Calculated properties

| Crystal | System | Method | Remark | Net Mo growth per cycle (300 °C) [atoms/nm²] |
|---|---|---|---|---|
| Mo thermal ALD on Mo(321) with MoO$_{2}$I$_{2}$ as the precursor and H$_{2}$O as the co-reactant | doses: 10 Pa for 2 s then 100 Pa for 10 s, with 5 s purges | a mean-field microkinetic model on optB88-vdW//rev-vdW-DF2 (worse than guessing on published processes) | this model missed its lab check; every site acts as a step edge in the model; saturation is unsure, as dense layers rebuild the surface; no growth of Mo, with solid MoO2 favoured; that may be false, as this functional puts deposition too far uphill; the precursor alone deposits more if its residues can form a compound | 0.00 |